Computed values

According to DFT-r2SCAN, a neutral phosphorus vacancy in As2Nb3P2Ta (C2, #5) (32-atom simulation cell, with respect to the elemental phases) has a defect formation energy of 4.62 eV.